First-principles data

La2Y2O (P4/mmm) | MACE-MPA-0 (machine-learned potential) (remark: doubtful: the cell and its end members may not have kept one structure) | energy relative to the composition-weighted average of La4O and Y4O in their Pm-3m forms: -43.14 meV atom⁻¹